Within PBE0-D3(BJ)/SMD//B3LYP-D4, Si–N bond cleavage in Si(OH)3-N(SiH3)2 (a silicon nitride cluster model) by HF2⁻ with NH4⁺ in aqueous solution (associative reaction path, 1 M etchant as a preformed complex, 3 added explicit waters) (remark: this method missed its lab check) is found to have a G_rel of the product complex (25 °C, reference: infinitely separated reactants) of -23.0 kJ mol⁻¹. Within HSE, Sb on N's site in β-Si3N4 [P63/m] (on the N site with 3 Si neighbours at a mean 1.74 Å, net spin 1 μB at charge -3 and 0 μB at charge -4) (remark: it has rearranged away from the named sites; one charge is never the lowest (negative U); an unsure charge correction) is found to have a ΔQ (-3/-4) of 3.77 amu^½ Å and a max. atomic displacement, -3/-4 of 0.28 Å. Within transition-state theory on optB88-vdW//r²SCAN+rVV10 (no better than guessing on published processes), the initial uptake of bis(cyclopentadienyl)ruthenium with no inhibitor on bare Ru(0001) vs. hydroxylated monoclinic ZrO2(-111) (4.5 bridging OH nm⁻²) (precursor supplied at 10 Pa) (remark: r2SCAN+rVV10 missed its lab check on sticking probabilities; first steps on ideal surfaces, not a film's selectivity; this approach missed its lab check on selectivity; uptake on Ru(0001) may be too high; uptake on ZrO2 may be too high) is found to have an orders of magnitude by which uptake on Ru(0001) is faster than on ZrO2 at 150 °C of 16.0, an orders of magnitude by which uptake on Ru(0001) is faster than on ZrO2 at 250 °C of 13.8 and an orders of magnitude by which uptake on Ru(0001) is faster than on ZrO2 at 350 °C of 12.2. An N atom (bonded to 2 C and Ti, and to Ir of the surface; one of 3 alike) of intact adsorbed Ti(NMe2)4 on adsorbate-free Ir (111) facet (coverage 0.98 × 10¹⁴ cm⁻²) was studied in r²SCAN+rVV10, where its N-C bond distance equals 1.47 Å, its N-Ti bond distance equals 2.04 Å, its r(N_ads–Ir_surf) equals 2.15 Å and its vertical offset Δz from the highest non-H atom of the pre-adsorption surface equals 2.3 Å. Within r²SCAN on r²SCAN+rVV10 geometries, a surface Si atom (bonded to 3 O, and to S of the adsorbate; 1.7 Å below the adsorbate-free surface's top heavy atom) beside the adsorbed product of the step OH* + EtSH → SEt* + H2O on amorphous SiO2 bearing 4.1 OH groups per square nanometer (coverage 0.69 × 10¹⁴ cm⁻²) (remark: one small patch, and a learned potential made the glass; the surface is metastable, as it has a lower form; the product may have lower forms) is found to have an atoms-in-molecules (AIM) charge on Si in the ground state of 3.10 e and a q_Bader(Si) with the core hole (hole charge included) of 2.86 e. A P self-interstitial in zinc-blende GaP [F-43m] (charge +1, Cs symmetry, local vibrational mode: the 3rd highest of 6 found about its light atoms) was studied in RPBE at r²SCAN's lattice (remark: further local modes may be missing), where its ω_harm (64-site cell, 1 k-point) equals 429 1/cm. Within rev-vdW-DF2//r²SCAN+rVV10, the reaction LaCp3 → La(C5H5)2* + C5H5* (LaCp3 = tris(cyclopentadienyl)lanthanum) on bare W(110) (1.13 nm² cell) (remark: not checked against measurements) is found to have a reaction energy from the separated reactants to the adsorbed products of -3.06 eV. H-for-O substitution in a monoclinic HfO2(010) stack with TiN(001) electrodes on both sides (1.8 Å from the outermost atomic plane of the electrode at interface 1, coordinated by 3 Hf and 1 Ti, 9.4×10¹³ cm⁻²) was studied in LAK (remark: one site in one model), where its defect-to-electrode electron transfer (Bader charge analysis) equals 0.46 and its Bader charge of the H atom equals -0.65 e. Si–N scission by HF(aq) at Si(NH2)2-NH in cyclo-Si(NH2)2NH(SiH2NH)3 (Si3N4 cluster model) (1 M etchant, 3 more waters treated explicitly, associative channel) was studied in ωB97M-V/C-PCM//B3LYP-D4 (remark: this method missed its lab check), where its Gibbs free energy of the reactant complex relative to the separated reactants at 25 °C equals 13.4 kJ mol⁻¹, its free energy of the Si–F bond-forming transition state TS1 relative to the isolated reactants at 25 °C equals 31.0 kJ mol⁻¹, its ΔG(INT1, adduct) at 25 °C relative to separated reactants equals -38.3 kJ mol⁻¹, its Gibbs energy ΔG of the 2nd intermediate (addition complex) relative to the infinitely separated reactants at 25 °C equals 20.5 kJ mol⁻¹, its free energy of the third activated complex (H transfer) relative to the sum of the individual reactant free energies at 25 °C equals 20.1 kJ mol⁻¹ and its Int3 adduct free energy vs. free reactants (25 °C) equals 10.2 kJ mol⁻¹. Within B2GP-PLYP-D3(BJ)//ωB97X-D3(BJ), gaseous IrO2I2 (name: diiododioxoiridium) (remark: not checked against measurements; the double hybrid and the other functionals disagree; spin-contaminated) is found to have a first vertical ionization energy of 8.08 eV. Within harmonic transition-state theory on rev-vdW-DF2, the reaction RuO4* → RuO3* + O* on Al-terminated RuAl(100) precovered with 2.8 CH3 per nm² (slab cell with a surface area of 1.07 nm²) (remark: this method missed its lab check on clean surfaces' barriers; the surface itself rearranges; the barrier may be too high, as the path starts above the reactants' lowest state; may be too fast, as any rise to the separated fragments isn't counted) is found to have a log₁₀ of the forward rate constant kf (s⁻¹) at 200 °C of 3.9, a log₁₀ of the forward rate constant kf (s⁻¹) at 300 °C of 5.6 and a log₁₀ of the forward rate constant kf (s⁻¹) at 400 °C of 6.8. Within r²SCAN, NiSi (MnP-type), (111) twin boundary, Si on Ni site (substituting on the most compressed Ni site, one antisite atom per 1.14 nm²) (remark: not checked against measurements) is found to have a solute segregation energy, referenced to a substitutional site in bulk NiSi (negative values favour segregation) of -0.27 eV. Within r²SCAN-D4/SMD//B3LYP-D4, HF-mediated Si–N bond scission in the SiCN model cluster Si(CH2SiH3)(OH)2-NHSiH3 in water (1 M etchant, 3 more waters treated explicitly, associative channel) (remark: this method missed its lab check; ωB97M-V's Si-N barriers are far below those from measured etch rates) is found to have a Gibbs free energy barrier at 25 °C (largest rise from the reactants or any preceding minimum) of 47.1 kJ mol⁻¹ and a log₁₀(k_TST/s⁻¹) per bond (25 °C, [etchant] = 1 M) of 4.5. the gas-phase dissociative electron attachment e⁻ + GeMe2I2 → GeMeI2 + CH3⁻ was studied in B2GP-PLYP-D3(BJ)//ωB97X-D3(BJ) (remark: not checked against measurements), where its thermochemical threshold Eth(0 K) equals 3.20 eV. gaseous SOBr (name: bromooxosulfur) was studied in ωB97M-V//ωB97X-D3(BJ) (remark: a ground state's spin is unsure), where its ΔE for anion relaxation from the neutral equilibrium structure equals -0.36 eV. Within r²SCAN+rVV10//rev-vdW-DF2, the reaction H2* + Cl* → HCl* + H* on Si-terminated C49-TiSi2(021) (axes a < c < b) (remark: the same calculation in rev-vdW-DF2 missed its lab check) is found to have an activation energy relative to the separately adsorbed reactants of 1.47 eV. a two-atom system of uncharged C and Zn in free space (lowest state identified, negative values mean the zinc end is negative) was studied in scalar-relativistic r²SCAN, where its μ(R = 0.9 Å) equals 0.91 D, its μ(R = 1 Å) equals 0.14 D, its μ(R = 1.1 Å) equals 0.79 D, its μ(R = 1.2 Å) equals 1.34 D, its μ(R = 1.3 Å) equals 1.76 D and its μ(R = 1.4 Å) equals 2.00 D. W on Hf's site in HfN [Fm-3m] was studied in r²SCAN, where its q_Bader(W) equals 1.19 e, its W site moment, m(W) equals 0.0 Bohr magnetons, its defect relaxation volume equals -2.8 Å³ and its d_min(W-N) equals 2.29 Å. A Ca-for-Ga substitution in hexagonal GaN (total magnetic moment 1 μB for q = 0 and 0 μB for q = -1) was studied in HISS (remark: such values missed their lab check), where its vertical emission energy for radiative electron capture at charge state 0 equals 2.45 eV, its vertical absorption energy for exciting an electron from the defect at charge -1 to the conduction band equals 3.90 eV, its vertical emission energy for radiative capture of a hole by the defect in charge state -1 equals 0.16 eV and its vertical photoionization energy for hole emission from charge state 0 equals 1.61 eV. the reaction BH3(py)(g) + e⁻ → BH2(py)(g) + H⁻(g) (py: pyridine) was studied in r²SCAN-D4//ωB97X-D3(BJ) (remark: not checked against measurements), where its thermochemical threshold Eth(0 K) equals 2.16 eV. the reaction Cu(hfac)(vtms)(g) + 3 Al(CH3CH(CH2)CH3)3(g) → CuAl2(s) + Al(CH3CH(CH2)CH3)2(hfac)(g) + vtms(g) + 7/2 CH3CH(CH3)CH3(g) + 7/2 CH3C(CH2)CH3(g) (hfac: hexafluoroacetylacetonate, vtms: vinyltrimethylsilane, SiC5H12) was studied in ωB97M(2) with measured sublimation enthalpies and rev-vdW-DF2's formation energy of the solid (remark: the same calculation in ωB97M-V missed its lab check), where its heat of reaction at 298 K (ΔH) equals -1.92 eV. The etch step *TiCl2 + *O + HF(g) + HF(g) → *TiCl2-F + *O-H + HF(g) (HF splitting its H-F bond over TiCl2 and O, with a second HF as the proton's relay) on chlorine-covered rutile TiO2(110) with 2.6 on-top and 2.6 bridge-site Cl atoms per nm² (before the step, one Ti at the site has bonded neighbors O at 1.83, 1.84, 1.96, 2.01 Å and Cl at 2.47, 2.50 Å, simulation cell area 1.15 nm²) was studied in r²SCAN+rVV10 (remark: not checked against measurements; a barrierless path may exist; a higher saddle may lie on the way; includes the strain of a crowded layer; other bonds change too; sensitive to the slab's thickness; the barrier may be largely the molecule's release from another site; the product isn't quite the equation's; the saddle covers only a later part of the step; the saddle covers only part of the step), where its backward barrier from the adsorbed product state equals 1.45 eV. A Zn atom (bonded to 5 O at 1.96 to 2.35 Å) in amorphous In-Ga-Zn oxide (In:Ga:Zn = 1:3:6) (defect-free, quenched sample 3) was studied in LAK on r²SCAN geometries (remark: such values missed their lab check; a learned potential made the glass), where its QCC C_Q for Zn-67 equals 35.1 MHz. Within harmonic transition-state theory on rev-vdW-DF2, the reaction N2H4* + F* → NH2NH* + HF* on Mo/N-terminated β-Mo2N(001) (remark: this method missed its lab check on barriers; a lower minimum lies just before the saddle) is found to have a log10 k_fwd (s⁻¹ per site, unit coverages) at 200 °C of 2.5, a log10 k_fwd (s⁻¹ per site, unit coverages) at 300 °C of 4.3 and a log10 k_fwd (s⁻¹ per site, unit coverages) at 400 °C of 5.6.